Nb5SeO (Cmmm) by MACE-MPA-0 (machine-learned potential) (remark: doubtful: it includes the strain energy of another functional's geometry) → energy of mixing ΔE_mix (reference states: Nb5O2 and Nb5Se2, both in space group I4/mmm) 76.93 meV per atom
Nb10SeO3 (Amm2) by r2SCAN+rVV10 (remark: doubtful: it includes the strain energy of another functional's geometry) → energy of mixing ΔE_mix (reference states: Nb5O2 and Nb5Se2, both in space group I4/mmm) 57.15 meV per atom